| crystal | space group | theory | calculated smallest direct gap [eV] |
|---|---|---|---|
| vacancy-ordered double perovskite Rb2PtCl6 | Fm-3m, No. 225 | LDA | 1.406 |